Relaxed structures from a DFT study of interstitial H in amorphous Sn-Zn oxide (Sn:Zn = 1:2)

They can include metastable forms and reference structures, such as a clean host or a free molecule. Learned potentials proposed many of the starting structures, and made any amorphous part.

A periodic cell (HO88Sn22Zn44, charge +1), relaxed in r2SCAN:
155
Lattice="12.3162 0 0 0 12.3162 0 0 0 12.3162" pbc="T T T"
O 4.595 7.681 0.006
O 1.912 1.62 0.175
O 4.892 0.97 0.435
Zn 1.023 7.539 0.413
Zn 3.776 2.685 0.465
O 0.152 4.67 0.479
Zn 7.615 6.845 0.513
O 10.805 2.327 0.617
Sn 10.901 6.027 0.747
O 2.089 9.104 0.715
O 4.979 10.311 0.747
Zn 6.758 1.686 0.775
O 9.429 7.566 0.82
O 5.698 3.479 0.875
O 2.555 6.133 0.893
Zn 10.764 0.437 1.029
O 11.444 9.847 0.972
Sn 0.924 10.666 1.4
Sn 9.52 9.565 1.618
O 8.182 2.878 1.68
O 6.282 6.099 1.82
Sn 4.3 6.756 1.807
O 7.452 9.437 1.821
O 2.668 11.65 1.817
O 2.453 3.204 2.02
Zn 1.294 4.936 2.015
O 9.424 11.663 2.032
Sn 4.725 11.888 1.952
O 0.094 0.215 2.131
O 0.014 7.094 2.08
Sn 1.983 1.213 2.228
Zn 10.035 3.161 2.188
O 6.683 0.393 2.402
Sn 6.837 4.195 2.384
O 10.327 5.099 2.486
O 3.984 1.164 3.037
O 4.544 8.326 3.062
O 1.083 9.883 3.304
Zn 3.679 3.714 3.357
O 3.723 5.673 3.394
O 10.285 8.982 3.4
Sn 6.376 9.189 3.484
Sn 8.348 12.26 3.596
O 5.214 10.851 3.728
O 10.954 2.756 3.827
O 5.553 3.469 3.781
Sn 12.202 8.186 3.784
Zn 5.758 1.53 3.926
O 0.778 4.786 3.911
O 7.996 4.66 3.971
O 7.488 7.638 4.031
Zn 2.952 8.995 3.989
Zn 11.794 1.065 4.137
O 1.508 0.979 4.17
Sn 11.152 4.731 4.314
Zn 9.326 7.599 4.418
O 7.897 10.424 4.386
O 10.072 0.131 4.706
Zn 2.271 5.725 4.73
Zn 6.941 6.011 4.741
O 1.7 7.645 4.7
O 7.594 1.403 4.804
Zn 1.459 11.297 4.767
O 11.031 6.724 4.867
Zn 3.06 1.51 5.228
O 3.139 3.49 5.314
Zn 8.269 3.251 5.353
O 3.027 10.367 5.413
Zn 10.925 10.768 5.374
O 11.925 9.188 5.557
O 4.806 0.729 5.661
Zn 4.895 4.066 5.812
O 5.897 9.139 5.779
Sn 4.873 11.016 5.816
O 9.967 4.251 5.928
O 0.074 12.043 5.906
O 5.808 5.856 6.191
Sn 7.904 9.839 6.356
O 6.595 3.336 6.543
O 8.991 8.078 6.488
Zn 9.623 0.573 6.652
Zn 6.444 1.349 6.664
O 1.91 5.635 6.689
Zn 1.443 7.654 6.667
O 6.753 11.532 6.687
Zn 1.757 3.555 6.806
Zn 10.941 8.031 6.787
O 9.567 10.871 6.825
Zn 5.298 7.599 6.893
O 2.311 1.402 7.074
O 8.803 2.15 7.397
O 12.173 2.766 7.389
O 3.428 7.712 7.529
Sn 0.448 0.78 7.553
Sn 10.143 3.741 7.875
O 4.47 10.936 7.938
O 4.528 4.408 7.98
Sn 6.533 4.797 8.012
O 0.061 7.875 8.051
Zn 3.321 0.186 8.262
O 10.948 0.434 8.284
O 8.539 5.036 8.312
Zn 8.309 7.559 8.324
O 7.44 9.489 8.319
Sn 3.016 5.803 8.398
O 6.44 6.869 8.535
O 6.138 0.952 8.623
Zn 3.55 9.293 8.712
Zn 10.042 11.022 8.732
O 2.189 3.934 8.759
Sn 6.536 11.231 8.818
O 1.398 11.919 8.932
O 11.358 4.877 8.987
O 8.436 12.12 9.221
Zn 0.427 3.632 9.334
Sn 7.835 1.857 9.363
Zn 3.841 3.086 9.421
Zn 0.49 9.366 9.408
O 6.616 3.487 9.605
Zn 11.676 6.686 9.67
O 9.604 7.21 9.686
O 9.652 2.778 9.777
O 11.012 9.8 9.767
O 3.53 1.252 9.897
O 1.618 6.328 9.903
O 4.18 6.214 10.01
H 1.828 7.303 10.034
Zn 10.899 1.262 10.105
O 2.188 8.922 10.087
O 4.901 9.138 10.125
Zn 8.777 5.503 10.296
O 0.389 1.976 10.384
Sn 5.752 7.33 10.497
Sn 1.803 0.39 10.828
O 6.46 11.38 10.838
Zn 4.857 0.173 11.01
Zn 9.325 8.467 11.065
O 3.299 11.332 11.061
O 3.864 3.848 11.246
O 6.899 5.753 11.199
Zn 5.83 4.167 11.348
Zn 8.444 11.948 11.305
O 7.844 1.618 11.433
Zn 2.907 5.547 11.395
O 7.272 8.268 11.395
O 10.337 0.078 11.458
Zn 11.183 10.633 11.479
O 11.812 7.154 11.594
Sn 3.573 9.47 11.713
O 0.661 11.411 11.827
Zn 9.257 3.019 11.923
O 9.493 4.959 11.995
O 8.999 10.137 12.009
Zn 0.256 2.847 12.252
Zn 6.74 9.896 12.283

A periodic cell (HO88Sn22Zn44, charge +1), relaxed in HSE06:
155
Lattice="12.3162 0 0 0 12.3162 0 0 0 12.3162" pbc="T T T"
O 4.584 7.676 0.022
O 1.922 1.609 0.185
O 4.903 0.951 0.444
Zn 1.022 7.527 0.432
Zn 3.784 2.671 0.469
O 0.134 4.661 0.508
Zn 7.603 6.854 0.53
O 10.792 2.317 0.633
Sn 10.899 6.026 0.749
O 2.072 9.113 0.696
O 4.974 10.32 0.732
Zn 6.766 1.681 0.778
O 9.431 7.571 0.808
O 5.702 3.467 0.875
O 2.564 6.13 0.903
Zn 10.764 0.424 1.03
O 11.432 9.883 0.97
Sn 0.923 10.671 1.394
Sn 9.514 9.577 1.607
O 8.172 2.892 1.685
O 6.266 6.078 1.827
Sn 4.3 6.757 1.815
O 7.453 9.43 1.829
O 2.671 11.637 1.82
O 2.456 3.18 2.033
Zn 1.3 4.914 2.019
O 9.415 11.66 2.048
Sn 4.728 11.878 1.953
O 0.11 0.216 2.125
O 12.312 7.11 2.085
Sn 1.998 1.194 2.226
Zn 10.027 3.186 2.187
O 6.688 0.379 2.412
Sn 6.822 4.183 2.385
O 10.323 5.122 2.493
O 3.986 1.141 3.025
O 4.55 8.322 3.061
O 1.072 9.881 3.289
Zn 3.671 3.718 3.372
O 3.717 5.679 3.392
O 10.279 8.971 3.367
Sn 6.377 9.194 3.482
Sn 8.346 12.253 3.606
O 5.218 10.841 3.723
O 10.963 2.782 3.82
O 5.548 3.458 3.773
Sn 12.19 8.199 3.777
Zn 5.759 1.52 3.916
O 0.767 4.801 3.918
O 7.97 4.66 3.964
O 7.471 7.65 4.04
Zn 2.949 8.997 3.993
Zn 11.797 1.085 4.123
O 1.515 0.973 4.158
Sn 11.15 4.745 4.308
Zn 9.318 7.623 4.403
O 7.891 10.428 4.393
O 10.07 0.148 4.701
Zn 2.258 5.748 4.724
Zn 6.925 6.017 4.731
O 1.681 7.662 4.705
O 7.601 1.4 4.797
Zn 1.461 11.297 4.755
O 11.023 6.731 4.861
Zn 3.062 1.502 5.23
Zn 8.266 3.261 5.347
O 3.152 3.477 5.321
O 3.042 10.38 5.403
Zn 10.924 10.792 5.391
O 11.896 9.195 5.53
O 4.813 0.714 5.649
Zn 4.898 4.073 5.828
O 5.898 9.151 5.784
Sn 4.881 11.014 5.815
O 9.986 4.249 5.926
O 0.085 12.05 5.905
O 5.821 5.859 6.205
Sn 7.899 9.845 6.354
O 6.6 3.348 6.548
O 8.978 8.096 6.485
Zn 6.443 1.359 6.65
Zn 9.629 0.584 6.655
O 1.95 5.636 6.695
Zn 1.457 7.631 6.681
Zn 10.944 8.005 6.746
O 6.752 11.532 6.677
Zn 1.775 3.554 6.808
O 9.552 10.88 6.821
Zn 5.307 7.6 6.903
O 2.315 1.387 7.07
O 8.814 2.165 7.402
O 12.186 2.753 7.393
Sn 0.457 0.782 7.545
O 3.441 7.704 7.55
Sn 10.129 3.749 7.871
O 4.486 10.942 7.936
O 4.54 4.416 7.992
Sn 6.538 4.8 8.015
O 0.048 7.856 8.036
Zn 3.315 0.179 8.276
O 10.964 0.432 8.273
O 8.535 5.03 8.307
Zn 8.302 7.582 8.326
O 7.43 9.512 8.307
Sn 3.035 5.8 8.408
O 6.167 0.968 8.604
O 6.446 6.862 8.556
Zn 3.561 9.294 8.728
Zn 10.049 11.025 8.721
O 2.197 3.942 8.756
Sn 6.553 11.261 8.793
O 1.394 11.957 8.942
O 11.358 4.861 8.964
O 8.442 12.137 9.21
Zn 0.43 3.612 9.31
Sn 7.843 1.869 9.361
Zn 3.826 3.083 9.44
Zn 0.477 9.322 9.395
O 6.638 3.497 9.602
Zn 11.651 6.664 9.672
O 9.587 7.211 9.691
O 9.653 2.774 9.769
O 11.015 9.806 9.767
O 3.53 1.242 9.911
O 1.644 6.331 9.897
O 4.196 6.201 10.015
H 1.844 7.302 10.026
Zn 10.909 1.26 10.092
O 2.183 8.92 10.085
O 4.885 9.113 10.154
Zn 8.759 5.51 10.304
O 0.393 1.983 10.406
Sn 5.748 7.322 10.511
Sn 1.805 0.396 10.836
O 6.455 11.374 10.798
Zn 4.848 0.139 11.029
Zn 9.312 8.454 11.089
O 3.281 11.318 11.059
O 6.892 5.756 11.214
O 3.868 3.844 11.257
Zn 5.832 4.163 11.349
Zn 8.449 11.951 11.284
O 7.841 1.618 11.421
Zn 2.92 5.548 11.401
O 7.257 8.259 11.404
O 10.339 0.082 11.452
Zn 11.195 10.648 11.468
O 11.818 7.125 11.599
Sn 3.562 9.464 11.715
O 0.665 11.431 11.837
Zn 9.267 3.013 11.917
O 9.507 4.957 11.992
O 8.977 10.143 12.015
Zn 0.243 2.836 12.271
Zn 6.737 9.895 12.276

A periodic cell (HO88Sn22Zn44, charge +1), relaxed in r2SCAN:
155
Lattice="12.3162 0 0 0 12.3162 0 0 0 12.3162" pbc="T T T"
O 4.63 7.724 0.086
O 1.886 1.618 0.19
O 4.854 0.965 0.428
Zn 7.703 6.679 0.4
Zn 1.064 7.533 0.446
Zn 3.733 2.697 0.457
O 0.174 4.677 0.455
O 10.77 2.346 0.57
Sn 10.929 6.052 0.746
O 2.1 9.123 0.709
Zn 6.719 1.696 0.752
O 9.439 7.566 0.816
O 5.052 10.352 0.78
O 5.623 3.462 0.901
O 2.579 6.121 0.908
Zn 10.754 0.451 1.015
O 11.442 9.851 0.972
Sn 0.915 10.676 1.404
O 8.158 2.937 1.599
Sn 9.523 9.561 1.626
Sn 4.33 6.727 1.835
O 7.469 9.455 1.844
O 2.677 11.65 1.806
O 6.306 6.097 1.879
O 2.448 3.194 2.04
Zn 1.307 4.924 2.015
O 9.41 11.675 2.016
Sn 4.737 11.915 1.982
O 0.09 0.223 2.12
O 0.027 7.098 2.089
Sn 1.98 1.206 2.249
Zn 10.005 3.149 2.17
O 6.674 0.43 2.401
Sn 6.79 4.183 2.394
O 10.327 5.084 2.438
O 3.974 1.164 3.064
O 4.558 8.319 3.079
O 1.075 9.894 3.308
Zn 3.651 3.704 3.408
O 3.712 5.665 3.422
O 10.291 9.021 3.424
Sn 6.392 9.178 3.497
Sn 8.334 12.261 3.586
O 5.226 10.85 3.738
O 10.969 2.754 3.771
O 5.529 3.471 3.819
Sn 12.195 8.186 3.801
O 0.786 4.769 3.913
Zn 5.745 1.542 3.964
O 7.992 4.62 3.957
Zn 2.96 9.018 3.972
O 7.52 7.663 4.113
O 1.497 0.969 4.189
Zn 11.79 1.074 4.15
Sn 11.145 4.732 4.271
O 7.893 10.436 4.405
Zn 9.361 7.632 4.506
O 10.063 0.137 4.681
Zn 2.247 5.766 4.726
Zn 6.968 5.995 4.728
O 1.708 7.676 4.691
O 7.585 1.396 4.808
O 11.045 6.71 4.807
Zn 1.439 11.289 4.808
Zn 3.039 1.499 5.277
Zn 10.895 10.763 5.319
Zn 8.238 3.252 5.371
O 3.114 3.474 5.363
O 3.026 10.367 5.423
O 11.914 9.197 5.575
O 4.797 0.721 5.679
O 5.896 9.139 5.802
Sn 4.877 11.009 5.822
Zn 4.86 4.084 5.893
O 9.965 4.246 5.876
O 0.035 12.034 5.92
O 5.849 5.846 6.2
Sn 7.903 9.845 6.375
O 9.038 8.12 6.549
Zn 9.617 0.572 6.62
O 6.574 3.328 6.579
Zn 6.423 1.35 6.687
Zn 1.603 3.625 6.702
O 1.855 5.686 6.685
Zn 1.476 7.719 6.657
O 6.752 11.541 6.703
O 9.574 10.887 6.827
Zn 5.299 7.564 6.893
Zn 10.942 8.248 6.982
O 2.304 1.241 7.094
O 12.126 2.762 7.201
O 8.813 2.144 7.372
O 3.429 7.695 7.535
Sn 0.422 0.8 7.553
Sn 10.222 3.669 7.789
O 4.55 4.468 8.044
O 4.489 10.897 7.957
Sn 6.58 4.807 8.051
O 0.183 8.07 8.086
Zn 3.301 0.088 8.282
O 10.939 0.506 8.309
O 8.599 5.009 8.251
O 7.434 9.5 8.336
Sn 2.944 5.76 8.425
Zn 8.286 7.575 8.396
O 6.126 0.959 8.646
O 2.182 3.79 8.58
O 6.438 6.86 8.58
Zn 3.666 9.226 8.712
Zn 10.024 11.094 8.749
Sn 6.548 11.248 8.831
O 11.258 4.893 9.044
O 1.308 11.789 8.951
Zn 0.563 9.825 9.196
O 8.426 12.147 9.229
Sn 7.84 1.877 9.363
Zn 3.798 3.04 9.375
O 6.621 3.485 9.618
Zn 0.568 3.989 9.562
O 9.745 7.298 9.604
Zn 11.909 6.859 9.665
O 11.048 9.877 9.715
O 9.647 2.804 9.769
O 3.492 1.197 9.888
O 1.462 5.974 9.883
O 4.011 6.367 10.047
H 1.962 7.985 10.01
O 2.14 8.947 10.047
Zn 9.429 5.396 10.058
Zn 10.928 1.339 10.154
O 4.889 9.126 10.197
O 0.436 2.048 10.334
Sn 5.716 7.285 10.549
Sn 1.784 0.4 10.841
O 6.46 11.365 10.849
Zn 4.84 0.135 11.021
O 3.272 11.282 11.038
Zn 9.327 8.424 11.071
O 3.788 3.828 11.197
Zn 5.751 4.112 11.342
O 6.71 5.719 11.309
Zn 8.452 11.961 11.318
O 10.352 0.078 11.442
O 7.832 1.618 11.432
Zn 2.775 5.529 11.377
O 7.303 8.225 11.352
Zn 11.169 10.607 11.47
O 11.85 7.192 11.621
Sn 3.669 9.499 11.833
O 0.653 11.408 11.82
Zn 9.182 3.082 11.937
O 9.486 5.04 11.94
O 9.002 10.126 12.004
Zn 0.242 2.839 12.258
Zn 6.807 9.849 12.28

A periodic cell (HO88Sn22Zn44, charge +1), relaxed in HSE06:
155
Lattice="12.3162 0 0 0 12.3162 0 0 0 12.3162" pbc="T T T"
O 4.62 7.724 0.108
O 1.898 1.604 0.199
O 4.867 0.946 0.437
Zn 7.677 6.704 0.428
Zn 3.745 2.683 0.466
O 0.16 4.666 0.486
Zn 1.064 7.523 0.463
O 10.764 2.334 0.595
Sn 10.929 6.048 0.745
O 2.086 9.133 0.682
Zn 6.73 1.691 0.758
O 9.44 7.568 0.801
O 5.054 10.361 0.773
O 5.635 3.447 0.902
O 2.588 6.119 0.914
Zn 10.754 0.437 1.022
O 11.432 9.885 0.969
Sn 0.916 10.681 1.395
O 8.155 2.948 1.61
Sn 9.519 9.569 1.612
Sn 4.326 6.728 1.844
O 7.471 9.444 1.848
O 2.683 11.635 1.808
O 6.282 6.074 1.896
Zn 1.315 4.904 2.02
O 9.401 11.668 2.033
Sn 4.743 11.909 1.985
O 0.109 0.221 2.114
O 2.452 3.169 2.054
O 0.013 7.113 2.096
Sn 1.996 1.186 2.246
Zn 10.005 3.18 2.172
O 6.679 0.415 2.411
Sn 6.78 4.169 2.395
O 10.325 5.114 2.451
O 3.976 1.141 3.055
O 4.562 8.316 3.079
O 1.069 9.891 3.289
Zn 3.645 3.709 3.423
O 3.7 5.671 3.419
O 10.282 8.996 3.382
Sn 6.39 9.184 3.491
Sn 8.331 12.252 3.596
O 5.23 10.84 3.735
O 10.982 2.784 3.769
O 5.527 3.46 3.806
Sn 12.184 8.2 3.791
O 0.776 4.788 3.921
Zn 5.746 1.533 3.958
O 7.967 4.623 3.952
Zn 2.957 9.019 3.979
Zn 11.794 1.097 4.136
O 7.495 7.672 4.111
O 1.505 0.962 4.175
Sn 11.145 4.752 4.271
O 7.886 10.438 4.408
Zn 9.346 7.649 4.479
O 10.06 0.157 4.673
Zn 2.234 5.79 4.722
Zn 6.942 6.001 4.713
O 1.687 7.694 4.701
O 7.591 1.391 4.803
O 11.039 6.725 4.819
Zn 1.437 11.287 4.793
Zn 3.039 1.488 5.281
Zn 10.89 10.794 5.341
Zn 8.234 3.264 5.367
O 3.126 3.459 5.37
O 3.038 10.381 5.414
O 11.885 9.215 5.537
O 4.8 0.706 5.671
O 5.896 9.15 5.809
Sn 4.884 11.005 5.82
Zn 4.857 4.089 5.919
O 9.987 4.245 5.874
O 0.042 12.048 5.918
O 5.859 5.849 6.213
Sn 7.894 9.849 6.371
O 9.018 8.133 6.536
Zn 9.611 0.585 6.617
O 6.578 3.339 6.583
Zn 6.42 1.36 6.674
Zn 1.624 3.623 6.712
O 1.898 5.681 6.693
Zn 1.502 7.697 6.676
O 6.747 11.54 6.693
O 9.549 10.903 6.819
Zn 5.308 7.563 6.905
Zn 10.95 8.183 6.901
O 2.296 1.234 7.094
O 12.133 2.761 7.236
O 8.822 2.159 7.376
Sn 0.422 0.8 7.549
O 3.445 7.689 7.559
Sn 10.217 3.673 7.784
O 4.5 10.906 7.955
O 4.564 4.476 8.055
Sn 6.588 4.81 8.053
O 0.163 8.052 8.057
O 8.6 4.995 8.244
Zn 3.283 0.079 8.291
O 10.948 0.503 8.297
O 7.426 9.523 8.325
Sn 2.963 5.756 8.438
Zn 8.285 7.599 8.398
O 6.154 0.976 8.629
O 2.199 3.795 8.585
O 6.448 6.85 8.601
Zn 3.674 9.236 8.727
Zn 10.021 11.095 8.732
Sn 6.562 11.277 8.807
O 11.259 4.884 9.026
O 1.298 11.811 8.957
Zn 0.547 9.81 9.181
O 8.429 12.165 9.222
Sn 7.847 1.891 9.361
Zn 3.793 3.033 9.396
Zn 0.563 3.962 9.529
O 6.64 3.497 9.615
O 9.732 7.296 9.611
Zn 11.919 6.849 9.661
O 11.047 9.892 9.714
O 9.649 2.798 9.762
O 3.486 1.183 9.898
O 1.481 5.977 9.871
H 1.958 7.99 9.978
O 2.125 8.949 10.015
Zn 10.933 1.333 10.14
Zn 9.442 5.395 10.053
O 4.027 6.349 10.054
O 4.867 9.1 10.228
O 0.438 2.048 10.359
Sn 5.711 7.277 10.563
Sn 1.786 0.401 10.848
O 6.451 11.36 10.81
Zn 4.83 0.106 11.038
O 3.256 11.267 11.045
Zn 9.316 8.404 11.092
O 3.797 3.82 11.208
Zn 5.759 4.113 11.346
O 6.696 5.73 11.342
Zn 8.456 11.965 11.296
O 10.351 0.087 11.443
O 7.828 1.619 11.422
Zn 2.784 5.523 11.379
O 7.288 8.222 11.357
Zn 11.174 10.625 11.462
O 11.857 7.164 11.626
Sn 3.673 9.499 11.849
O 0.654 11.427 11.829
Zn 9.194 3.07 11.938
O 9.516 5.026 11.936
O 8.986 10.129 12.006
Zn 0.233 2.825 12.281
Zn 6.809 9.852 12.272

A periodic cell (HO88Sn22Zn44, charge +1), relaxed in r2SCAN:
155
Lattice="12.3162 0 0 0 12.3162 0 0 0 12.3162" pbc="T T T"
O 4.635 7.685 0.054
O 1.892 1.598 0.172
O 4.87 0.965 0.428
Zn 1.04 7.512 0.411
Zn 3.754 2.692 0.462
O 0.162 4.656 0.475
Zn 7.632 6.814 0.507
O 10.802 2.319 0.611
Sn 10.91 6.022 0.749
O 2.1 9.091 0.695
Zn 6.739 1.692 0.757
O 9.433 7.559 0.826
O 5.032 10.332 0.768
O 5.677 3.477 0.873
O 2.569 6.112 0.899
Zn 10.758 0.428 1.034
O 11.441 9.841 0.971
Sn 0.924 10.651 1.396
Sn 9.521 9.554 1.623
O 8.174 2.874 1.668
O 6.291 6.084 1.839
Sn 4.305 6.723 1.824
O 7.459 9.419 1.83
O 2.679 11.637 1.79
O 2.447 3.183 2.027
Zn 1.297 4.924 2.019
O 9.41 11.658 2.027
Sn 4.734 11.903 1.97
O 0.098 0.193 2.118
O 0.026 7.086 2.087
Sn 1.977 1.193 2.229
Zn 10.028 3.155 2.187
O 6.672 0.407 2.401
Sn 6.823 4.175 2.39
O 10.329 5.09 2.481
O 3.974 1.154 3.05
O 4.547 8.31 3.067
O 1.093 9.871 3.294
Zn 3.652 3.697 3.387
O 3.708 5.658 3.415
O 10.285 8.99 3.409
Sn 6.379 9.174 3.488
Sn 8.333 12.262 3.59
O 5.213 10.839 3.73
O 10.957 2.756 3.821
O 5.533 3.469 3.791
Sn 12.201 8.18 3.788
Zn 5.743 1.539 3.948
O 0.78 4.776 3.919
O 7.993 4.63 3.973
Zn 2.957 8.995 3.984
O 7.498 7.639 4.069
O 1.5 0.956 4.172
Zn 11.794 1.076 4.161
Sn 11.148 4.732 4.313
O 7.886 10.427 4.388
Zn 9.339 7.609 4.455
O 10.057 0.145 4.691
Zn 2.254 5.743 4.738
Zn 6.952 5.991 4.738
O 1.702 7.658 4.705
O 7.579 1.397 4.809
Zn 1.432 11.269 4.785
O 11.04 6.723 4.86
Zn 3.03 1.484 5.261
O 3.113 3.456 5.341
Zn 10.888 10.771 5.332
Zn 8.253 3.246 5.375
O 3.021 10.361 5.419
O 11.919 9.216 5.54
O 4.789 0.718 5.669
O 5.894 9.135 5.786
Sn 4.87 11.006 5.812
Zn 4.853 4.076 5.858
O 9.964 4.254 5.927
O 0.042 12.041 5.901
O 5.815 5.849 6.188
Sn 7.896 9.841 6.358
O 9.017 8.103 6.509
Zn 9.609 0.588 6.638
O 6.569 3.331 6.557
Zn 6.414 1.353 6.676
O 1.896 5.655 6.696
Zn 1.473 7.68 6.673
O 6.743 11.536 6.689
Zn 1.694 3.59 6.773
Zn 10.958 8.118 6.845
O 9.552 10.891 6.812
Zn 5.294 7.578 6.891
O 2.3 1.291 7.102
O 8.799 2.163 7.395
O 12.175 2.751 7.356
O 3.438 7.707 7.543
Sn 0.426 0.758 7.56
Sn 10.148 3.751 7.875
O 4.481 10.909 7.948
O 4.512 4.433 7.993
Sn 6.521 4.802 8.026
O 0.125 8.009 8.048
Zn 3.315 0.121 8.268
O 10.927 0.445 8.287
O 8.531 5.022 8.32
Zn 8.317 7.57 8.345
O 7.441 9.502 8.325
Sn 2.959 5.801 8.451
O 6.448 6.875 8.54
O 6.118 0.955 8.635
O 2.184 3.869 8.702
Zn 3.616 9.264 8.705
Zn 9.998 11.036 8.726
Sn 6.543 11.245 8.817
O 1.317 11.761 8.933
O 11.364 4.888 8.987
Zn 0.51 9.699 9.195
O 8.422 12.142 9.226
Zn 0.439 3.653 9.347
Sn 7.822 1.875 9.364
Zn 3.817 3.062 9.418
O 6.585 3.482 9.61
Zn 11.882 6.704 9.682
O 9.643 7.218 9.668
O 11.003 9.836 9.738
O 9.647 2.781 9.781
O 3.485 1.206 9.889
O 1.606 6.31 9.904
O 4.188 6.206 10.038
H 1.948 7.929 9.999
O 2.127 8.927 10.034
Zn 10.885 1.263 10.114
O 4.875 9.106 10.167
O 0.4 1.939 10.346
Zn 8.842 5.517 10.284
Sn 5.763 7.301 10.511
Sn 1.788 0.358 10.831
O 6.449 11.365 10.835
Zn 4.837 0.144 11.017
O 3.288 11.269 11.024
Zn 9.357 8.449 11.061
O 3.82 3.841 11.236
O 6.912 5.73 11.21
Zn 5.781 4.185 11.343
Zn 8.446 11.952 11.311
O 7.839 1.613 11.432
Zn 2.799 5.55 11.354
O 7.286 8.251 11.386
O 10.342 0.064 11.463
Zn 11.175 10.606 11.471
O 11.812 7.16 11.618
Sn 3.656 9.47 11.803
O 0.661 11.373 11.815
Zn 9.246 3.023 11.929
O 9.498 4.96 12
O 8.993 10.125 12.01
Zn 0.255 2.83 12.249
Zn 6.793 9.883 12.282

A periodic cell (HO88Sn22Zn44, charge +1), relaxed in HSE06:
155
Lattice="12.3162 0 0 0 12.3162 0 0 0 12.3162" pbc="T T T"
O 4.63 7.694 0.077
O 1.917 1.594 0.183
O 4.888 0.951 0.449
Zn 1.044 7.504 0.429
Zn 3.766 2.681 0.466
O 0.142 4.656 0.509
Zn 7.614 6.847 0.518
O 10.79 2.316 0.635
O 2.086 9.11 0.661
Zn 6.75 1.697 0.772
Sn 10.904 6.027 0.752
O 9.435 7.573 0.808
O 5.048 10.353 0.778
O 5.687 3.472 0.879
O 2.577 6.122 0.91
Zn 10.758 0.424 1.036
O 11.435 9.88 0.964
Sn 0.927 10.664 1.388
Sn 9.521 9.57 1.607
O 8.171 2.896 1.676
O 6.276 6.072 1.835
Sn 4.308 6.729 1.833
O 7.467 9.416 1.839
O 2.689 11.63 1.806
O 2.449 3.17 2.038
Zn 1.302 4.909 2.025
O 9.409 11.657 2.048
Sn 4.742 11.91 1.987
O 0.115 0.2 2.112
O 0.008 7.109 2.089
Sn 1.991 1.184 2.223
Zn 10.026 3.189 2.187
O 6.685 0.4 2.425
Sn 6.822 4.18 2.389
O 10.328 5.123 2.497
O 3.974 1.152 3.05
O 4.548 8.316 3.062
O 1.084 9.873 3.278
Zn 3.672 3.7 3.379
O 3.718 5.663 3.41
O 10.282 8.966 3.365
Sn 6.374 9.188 3.48
Sn 8.345 12.251 3.611
O 5.218 10.839 3.729
O 10.96 2.778 3.82
O 5.551 3.461 3.778
Sn 12.194 8.196 3.776
Zn 5.766 1.535 3.943
O 0.763 4.798 3.925
O 7.976 4.654 3.968
O 7.461 7.644 4.047
Zn 2.955 8.991 3.997
Zn 11.795 1.087 4.137
O 1.504 0.957 4.154
Sn 11.146 4.739 4.314
Zn 9.309 7.623 4.393
O 7.883 10.427 4.394
O 10.072 0.147 4.695
Zn 2.255 5.741 4.733
Zn 6.923 6.005 4.736
O 1.685 7.658 4.7
O 7.607 1.396 4.812
Zn 1.451 11.282 4.761
O 11.016 6.729 4.863
Zn 3.054 1.486 5.227
O 3.142 3.46 5.322
Zn 8.254 3.269 5.365
O 3.04 10.376 5.407
Zn 10.909 10.783 5.393
O 11.891 9.193 5.523
O 4.812 0.71 5.652
O 5.889 9.147 5.79
Sn 4.88 11.011 5.816
Zn 4.863 4.086 5.872
O 9.986 4.251 5.934
O 0.074 12.033 5.909
O 5.818 5.86 6.208
Sn 7.886 9.838 6.355
O 8.966 8.095 6.481
Zn 9.619 0.597 6.64
O 6.583 3.351 6.559
Zn 6.433 1.366 6.658
O 1.95 5.635 6.7
Zn 1.486 7.629 6.676
Zn 10.935 7.953 6.709
O 6.744 11.533 6.679
Zn 1.757 3.554 6.789
O 9.53 10.893 6.811
Zn 5.288 7.587 6.909
O 2.311 1.336 7.061
O 8.806 2.17 7.405
O 12.185 2.737 7.374
Sn 0.448 0.769 7.546
O 3.432 7.711 7.569
Sn 10.125 3.746 7.879
O 4.486 10.938 7.944
O 4.527 4.442 8.004
Sn 6.525 4.81 8.03
O 0.045 7.847 7.99
Zn 3.306 0.166 8.274
O 10.951 0.434 8.271
O 8.525 5.013 8.317
Zn 8.309 7.592 8.343
O 7.426 9.523 8.315
Sn 2.978 5.795 8.462
O 6.149 0.976 8.607
O 6.446 6.873 8.56
O 2.205 3.872 8.714
Zn 3.585 9.307 8.717
Zn 9.996 11.048 8.711
Sn 6.552 11.276 8.79
O 1.373 11.913 8.942
O 11.359 4.834 8.983
Zn 0.35 9.367 9.232
O 8.422 12.159 9.221
Zn 0.448 3.598 9.309
Sn 7.822 1.887 9.368
Zn 3.831 3.072 9.447
O 6.601 3.496 9.61
Zn 11.879 6.588 9.707
O 9.606 7.21 9.679
O 9.638 2.771 9.78
O 10.941 9.829 9.768
O 3.518 1.215 9.92
O 1.628 6.301 9.902
O 4.201 6.194 10.045
H 1.969 7.903 9.965
O 2.064 8.906 9.97
Zn 10.898 1.261 10.091
O 4.819 9.081 10.194
Zn 8.806 5.527 10.302
O 0.392 1.961 10.402
Sn 5.75 7.306 10.518
Sn 1.799 0.377 10.833
O 6.435 11.359 10.794
Zn 4.832 0.125 11.039
O 3.275 11.26 11.043
Zn 9.341 8.458 11.064
O 6.902 5.75 11.223
O 3.833 3.849 11.257
Zn 8.448 11.963 11.289
O 7.83 1.613 11.426
Zn 5.791 4.192 11.354
Zn 2.814 5.553 11.363
O 7.261 8.26 11.384
O 10.339 0.082 11.457
Zn 11.198 10.652 11.466
O 11.823 7.131 11.618
Sn 3.677 9.489 11.842
O 0.668 11.413 11.83
Zn 9.259 3.016 11.923
O 9.511 4.958 12.004
O 8.966 10.143 12.017
Zn 0.241 2.83 12.267
Zn 6.807 9.899 12.28
